First-principles data

formula & space group & case & theory & remark & surface energy [J/m2] \\
\hline
orthorhombic BiMnO3 & - & (2 1 0) surface plane & r2SCAN+rVV10 & perhaps lowered by a distortion & 1.12 \\
tetragonal Cu5Zn2Ge & I4/mmm, #139 & (1 0 1) surface plane & r2SCAN & - & 1.40 \\
trigonal Li2BaMnV2O8 & P-3, #147 & (0001) surface plane & r2SCAN+U & may be polar & 1.84 \\
monoclinic Y3Pt4Ge6 & P21/m, #11 & (2 0 1) surface plane & r2SCAN & - & 1.22 \\
hexagonal TmMgGa & P-62m, #189 & (11-21) surface plane & r2SCAN & - & 1.24 \\
Cu2HgSiS4 & Pmn21 & (120) surface & r2SCAN & - & 0.25 \\
Cr2S3 & P-31c & (2-1-12) surface & r2SCAN & - & 0.88 \\
monoclinic Sr3CaN2Cl2 & Cm, #8 & (1 0 1) surface plane & r2SCAN+rVV10 & - & 0.61 \\